In6AlGa3P2As8 [No. 5] by GAM (remark: doubtful: it includes the strain energy of another functional's geometry) => mixing energy relative to In3Al2PAs4 and In3Ga2PAs4 in the Imm2 structure 1.242 meV per atom
In3AlGaPAs4 [No. 5] by HSE => mixing energy relative to In3Al2PAs4 and In3Ga2PAs4 in the Imm2 structure 0.893 meV per atom